Calculated properties

Within DFT-PBEsol, the (111) surface of LuIn3 in Pm-3m (10.4 Å film) is found to have a mean nearest-neighbour distance of 3.134 angstrom, a geometric slab thickness excluding atomic radii of 8.220 angstrom and a minimum nearest-neighbour distance of 3.093 angstrom.
an ordered Al0.5In0.25Ga0.25Te0.75Se0.25(010) slab in Immm, No. 71 (14.6 Å thick film) was studied in DFT (r2SCAN), where its mean nearest-neighbour distance equals 2.830 angstrom, its geometric slab thickness excluding atomic radii equals 12.11 angstrom and its minimum nearest-neighbour distance equals 2.626 angstrom.
Within DFT-PBEsol, a β-HgS(110) slab (8.4 Å thick film) is found to have a mean nearest-neighbour distance of 2.480 angstrom, a geometric slab thickness excluding atomic radii of 6.614 angstrom and a minimum nearest-neighbour distance of 2.477 angstrom.
a MnFePdNi(110) slab in Pmm2, No. 25 (4.3 Å thick film) was studied in DFT-PBEsol, where its mean nearest-neighbour distance equals 2.408 angstrom, its geometric slab thickness excluding atomic radii equals 2.406 angstrom and its minimum nearest-neighbour distance equals 2.323 angstrom.
a Co2NiSi6(100) slab in I4/mmm, No. 139 (5.6 Å thick film) was studied in DFT-PBEsol, where its mean nearest-neighbour distance equals 2.265 angstrom, its geometric slab thickness excluding atomic radii equals 4.106 angstrom and its minimum nearest-neighbour distance equals 2.230 angstrom.
Within DFT-PBEsol, a GdYGe2(010) slab in Amm2, No. 38 (4.3 Å thick film) is found to have a mean nearest-neighbour distance of 2.726 angstrom, a geometric slab thickness excluding atomic radii of 3.703 angstrom and a minimum nearest-neighbour distance of 2.558 angstrom.
an ordered In0.25Ga0.5Al0.25Sb(11-20) slab in P3m1, No. 156 (6.6 Å thick film) was studied in DFT-PBEsol, where its mean nearest-neighbour distance equals 2.667 angstrom, its geometric slab thickness excluding atomic radii equals 5.164 angstrom and its minimum nearest-neighbour distance equals 2.619 angstrom.
Within DFT-PBE, a S-MgCuAl2(001) slab (14.2 Å thick film) is found to have a mean nearest-neighbour distance of 2.558 angstrom, a geometric slab thickness excluding atomic radii of 13.47 angstrom and a minimum nearest-neighbour distance of 2.500 angstrom.
A two-dimensional crystal of bismuthinite (Bi2S3) in Pnma, No. 62 (2-layer-thick film) was studied in PBE+D3(BJ), where its mean nearest-neighbour distance equals 2.652 angstrom, its geometric thickness (center to center of the outermost atoms) equals 10.77 angstrom and its mean interlayer spacing ⟨d⟩ equals 5.680 angstrom.
a beta-CsCrCl3(100) slab (12.4 Å thick film) was studied in DFT (r2SCAN) (remark: not the ground state), where its mean nearest-neighbour distance equals 2.631 angstrom, its geometric slab thickness excluding atomic radii equals 10.40 angstrom and its minimum nearest-neighbour distance equals 2.374 angstrom.
Within PBE+D3(BJ), a two-dimensional crystal of BiSbSTe2 in R3m, No. 160 (3-layer-thick film) is found to have a mean nearest-neighbour distance of 2.962 angstrom, a geometric thickness (center to center of the outermost atoms) of 26.42 angstrom and a mean interlayer spacing ⟨d⟩ of 9.744 angstrom.
a Fe(001) slab in Fm-3m, No. 225 (3.4 Å thick film) was studied in DFT-PBEsol, where its mean nearest-neighbour distance equals 2.406 angstrom, its geometric slab thickness excluding atomic radii equals 1.871 angstrom and its minimum nearest-neighbour distance equals 2.406 angstrom.
a CsRbPt3S4(110) slab in Fmm2, No. 42 (11.0 Å thick film) was studied in DFT-PBEsol, where its mean nearest-neighbour distance equals 2.537 angstrom, its geometric slab thickness excluding atomic radii equals 8.970 angstrom and its minimum nearest-neighbour distance equals 2.256 angstrom.
Within DFT-PBEsol, a Cu3Al(010) slab in P21/m, No. 11 (5.4 Å thick film) is found to have a mean nearest-neighbour distance of 2.425 angstrom, a geometric slab thickness excluding atomic radii of 4.136 angstrom and a minimum nearest-neighbour distance of 2.411 angstrom.
a Cu2S(001) slab in P43212, No. 96 (5.2 Å thick film) was studied in DFT (r2SCAN), where its mean nearest-neighbour distance equals 2.174 angstrom, its geometric slab thickness excluding atomic radii equals 3.804 angstrom and its minimum nearest-neighbour distance equals 2.112 angstrom.
Within DFT-PBE, a BeFeNi2(110) slab in P4/mmm, No. 123 (3.6 Å thick film) is found to have a mean nearest-neighbour distance of 2.256 angstrom, a geometric slab thickness excluding atomic radii of 1.760 angstrom and a minimum nearest-neighbour distance of 2.189 angstrom.